In3GaSb4 in P-43m by MACE-MPA-0+D3(BJ) (machine-learned potential) -> G_VRH 18.77 GPa, modulus of elasticity (Hill average) 49.73 GPa, maximum phonon frequency at Γ (simulation cell) 197.8 cm-1, ΔH_mix relative to InSb (F-43m) and GaSb (F-43m) 2.103 meV per atom, Poisson's ratio ν_H in the Hill approximation 0.325, H_V (empirical estimate) 2.835 GPa
SnSi6C7 in R3m by PET-OMAD-S (machine-learned potential) -> G_VRH 151.8 GPa, modulus of elasticity (Hill average) 362.7 GPa, C11 419.4 GPa, C12 108.5 GPa, C13 59.03 GPa, C33 489.1 GPa
WGeSi in C2/m by PET-OMAD-S (machine-learned potential) -> G_VRH 150.4 GPa, modulus of elasticity (Hill average) 360.4 GPa
Al4P3As in Pm by LDA -> G_VRH 45.92 GPa, modulus of elasticity (Hill average) 116.7 GPa, Poisson's ratio ν_H in the Hill approximation 0.271, H_V (empirical estimate) 6.934 GPa
YSc7N8 in C2/m by PET-OMat-S (machine-learned potential) -> G_VRH 143.7 GPa, modulus of elasticity (Hill average) 343.3 GPa
Ca2Ni5Zn5 in P-3m1 by MACE-MPA-0 (machine-learned potential) -> G_VRH 42.68 GPa, modulus of elasticity (Hill average) 109.5 GPa, C11 133.6 GPa, C12 55.47 GPa, C13 55.16 GPa, C33 161.6 GPa
rock salt zinc(II) oxide by PBE -> G_VRH 61.55 GPa, modulus of elasticity (Hill average) 164.3 GPa, C11 219.6 GPa, C12 138.5 GPa, C44 81.42 GPa, Poisson's ratio ν_H in the Hill approximation 0.335 [measured: ZnO (P63mc): shear modulus = 44.2 GPa, Poisson's ratio = 0.348 (ceramic, 298 K, 1.8% porosity); ZnO (hexagonal, P63mc): Young's modulus = 122 GPa (polycrystal, 293 K)]
Hg2SSe in P3m1 by Stillinger-Weber (force field) -> G_VRH 21.30 GPa, modulus of elasticity (Hill average) 57.09 GPa, C11 89.76 GPa, C12 46.86 GPa, C13 42.13 GPa, C33 93.57 GPa
Cs3KF4 in Pm-3m by PBEsol -> G_VRH 11.60 GPa, modulus of elasticity (Hill average) 30.38 GPa, maximum phonon frequency at Γ (simulation cell) 160.3 cm-1, Poisson's ratio ν_H in the Hill approximation 0.309, longitudinal sound velocity v_l (polycrystalline) 3.132 km/s, transverse elastic wave velocity in the polycrystal 1.647 km/s
Si3Ge2Sn in P3m1 by PET-OMAD-S (machine-learned potential) -> G_VRH 33.93 GPa, modulus of elasticity (Hill average) 87.32 GPa, C11 119.3 GPa, C12 44.95 GPa, C13 38.58 GPa, C33 131.7 GPa
TaNbN2 in Cmc2_1 by PET-OMat-S (machine-learned potential) -> G_VRH 221.2 GPa, modulus of elasticity (Hill average) 543.1 GPa, Poisson's ratio ν_H in the Hill approximation 0.228, longitudinal sound velocity v_l (polycrystalline) 7.431 km/s, transverse elastic wave velocity in the polycrystal 4.413 km/s, Debye temperature from elastic wave velocities 653.6 K
B4Al4P6SbAs in Imm2 by PET-OMAD-S+D3(BJ) (machine-learned potential) -> G_VRH 53.17 GPa, modulus of elasticity (Hill average) 136.7 GPa, maximum phonon frequency at Γ (simulation cell) 664.7 cm-1, ΔH_mix relative to B2Al2P3As (Amm2) and B2Al2P3Sb (Amm2) 1.771 meV per atom, Poisson's ratio ν_H in the Hill approximation 0.285, H_V (empirical estimate) 8.028 GPa
zinc tin trioxide (ZnSnO3) in C2/m by PBE -> G_VRH 61.19 GPa, modulus of elasticity (Hill average) 155.8 GPa, Poisson's ratio ν_H in the Hill approximation 0.273, longitudinal sound velocity v_l (polycrystalline) 5.810 km/s, transverse elastic wave velocity in the polycrystal 3.247 km/s, Debye temperature from elastic wave velocities 454.4 K
MgAl2TiN4 in P-6m2 by PBEsol -> G_VRH 83.55 GPa, modulus of elasticity (Hill average) 218.1 GPa, C11 317.4 GPa, C12 234.6 GPa, C13 73.21 GPa, C33 311.9 GPa
CoCuSbAs in P3m1 by MACE-MPA-0 (machine-learned potential) -> G_VRH 34.23 GPa, modulus of elasticity (Hill average) 92.39 GPa, C11 163.1 GPa, C12 86.45 GPa, C13 65.23 GPa, C33 161.2 GPa
Ca4Se3O in Pm-3m by MACE-MPA-0 (machine-learned potential) -> G_VRH 35.02 GPa, modulus of elasticity (Hill average) 85.92 GPa, maximum phonon frequency at Γ (simulation cell) 227.3 cm-1, Poisson's ratio ν_H in the Hill approximation 0.227, longitudinal sound velocity v_l (polycrystalline) 5.256 km/s, transverse elastic wave velocity in the polycrystal 3.124 km/s
Ta2Nb3WC6 in C2/m by PET-OMAD-S (machine-learned potential) -> G_VRH 134.4 GPa, modulus of elasticity (Hill average) 350.1 GPa, Poisson's ratio ν_H in the Hill approximation 0.302, longitudinal sound velocity v_l (polycrystalline) 6.447 km/s, transverse elastic wave velocity in the polycrystal 3.433 km/s, Debye temperature from elastic wave velocities 515.4 K
Ti3Co3SiGe2 in P-6 by MACE-MPA-0 (machine-learned potential) -> G_VRH 71.85 GPa, modulus of elasticity (Hill average) 190.3 GPa, maximum phonon frequency at Γ (simulation cell) 408.6 cm-1, ΔH_mix relative to TiCoGe (P-62m) and TiCoSi (P-62m) 6.986 meV per atom, Poisson's ratio ν_H in the Hill approximation 0.324, longitudinal sound velocity v_l (polycrystalline) 6.410 km/s
Pb2SiGeSn2 in P3m1 by PET-OMat-S (machine-learned potential) -> G_VRH 17.08 GPa, modulus of elasticity (Hill average) 44.43 GPa, C11 59.47 GPa, C12 25.45 GPa, C13 23.99 GPa, C33 69.09 GPa
In3P2Sb in Pm by PET-OMat-S (machine-learned potential) -> G_VRH 26.19 GPa, modulus of elasticity (Hill average) 66.36 GPa, maximum phonon frequency at Γ (simulation cell) 299.6 cm-1
MoSeTe in Cm by PET-OMAD-S+D3(BJ) (machine-learned potential) -> G_VRH 42.77 GPa, modulus of elasticity (Hill average) 106.3 GPa, Poisson's ratio ν_H in the Hill approximation 0.243
YLuN2 in P4/mmm by PBE -> G_VRH 131.8 GPa, modulus of elasticity (Hill average) 313.6 GPa, ΔH_mix relative to YN (Fm-3m) and LuN (Fm-3m) 20.71 meV per atom, Poisson's ratio ν_H in the Hill approximation 0.189, longitudinal sound velocity v_l (polycrystalline) 6.311 km/s, transverse elastic wave velocity in the polycrystal 3.907 km/s
CoAl6 in I4/mmm by EAM (force field) -> G_VRH 32.70 GPa, modulus of elasticity (Hill average) 86.47 GPa, C11 139.2 GPa, C12 55.69 GPa, C13 64.03 GPa, C33 93.89 GPa
CsRbCd2Br6 in Fm-3m by MACE-MPA-0 (machine-learned potential) -> G_VRH 11.52 GPa, modulus of elasticity (Hill average) 29.65 GPa, maximum phonon frequency at Γ (simulation cell) 173.9 cm-1, Poisson's ratio ν_H in the Hill approximation 0.287, longitudinal sound velocity v_l (polycrystalline) 2.994 km/s, transverse elastic wave velocity in the polycrystal 1.636 km/s